Simulation summary

r²SCAN+D4 run on dicalcium nitride (space group R3̄m), (112̄0) surface, 9.0 Å film finished: electronic density of states near the Fermi level (within about 0.2 eV) = 0.296 states/eV per atom
PBEsol run on GdTaO4 (space group P2/c), Zr substituting for Ta, 1 in 4 finished: net magnetic moment of the simulation cell (spin only) = 27 μB, maximum site-projected spin moment = 6.772 μB
PBEsol run on GeSi₃Sn₂ (space group P3m1), Bi_Sn (site 1 of 2), 12.5% Bi finished: lattice parameter along the a axis = 4.147 Å, c-axis lattice parameter = 10.19 Å, average distance from the dopant site to its 4 nearest neighbors = 2.757 Å, relative change in volume per atom = 1.250 %
MACE-MPA-0 (machine-learned potential) run on AlGaP₂ (space group P3m1) finished: volume per atom = 21 Å^3/atom
vdW-DF-C09 run on beta-silicon nitride (space group P6₃/m), (0001) surface, 4.4 Å film finished: VBM depth below vacuum = 5.9 eV
r2SCAN run on Cd₄PbS₅ (space group C2/m), (010) surface, 3.9 Å film finished: calculated band-gap energy = 2.2 eV
PBE run on HfMg₄N₄ (space group P4̄3m), neutral Nᵢ, 36-atom cell, from the pure elements (remark: doubtful: it includes the strain energy of another functional's geometry) finished: E_form = 2.2 eV
HSE06@PBE run on beta-tin nitride (space group P6₃/m) finished: calculated maximum gap around the Fermi energy = 1.315 eV, calculated HOMO-LUMO gap = 1.315 eV [experimental value: Sn3N4 (γ, spinel, Fd-3m): band gap = 1.6 eV (direct, approximate)]
PBE run on Heusler AlRu₂Ti (space group Fm3̄m), (110) surface, 4.3 Å film finished: electronic density of states near the Fermi level (within about 0.2 eV) = 1.103 states/eV per atom
HSE06@PBE run on BiSbSe₃, As_Bi in a sheet, 1 in 7 finished: calculated maximum gap around the Fermi energy = 1.174 eV, calculated HOMO-LUMO gap = 1.174 eV
PBEsol run on Te2GeO6 (space group P21/c) finished: E_f = -1.3 eV per atom
PBEsol run on Al₂CuRu (space group P4/mmm), Ga_Al, 1 in 16 finished: substitutional energy = 0.6 eV
PBEsol+U run on MgO₆Sn₂Zn (space group R3) (remark: doubtful: it includes the strain energy of another functional's geometry) finished: mixing enthalpy with respect to R32 ZnSnO₃ and R32 MgSnO₃ = -3.412 meV atom⁻¹
PBE0@PBE run on Rb2LiRhCl6 (space group P-3m1), (10-10) surface, 17.9 Å film finished: calculated smallest direct gap = 4.133 eV
SevenNet-l3i5 (machine-learned potential) run on magnesium orthosilicate (space group P3̄m1), F_O (site 1 of 2), 1 in 24 finished: substitutional energy = 2.4 eV
MACE-MPA-0 (machine-learned potential) run on CoCu (space group P-6m2) finished: E_f = 0.1 eV per atom